Ru<sub>2</sub>PtCoAl<sub>2</sub> (space group P4mm), (110) surface, d<sub>slab</sub> = 4.1 Å by DFT-PBE → mean distance to the nearest neighbour 2.442 Å, distance between the film's outermost nuclei 2.389 Å, shortest distance between two atoms 2.341 Å
AlBN<sub>2</sub> (space group Cm), zinc incorporated on the boron sublattice (site 3 of 3), 16.7% Zn doping by mBJ → largest spin moment on one atom 0.267 μB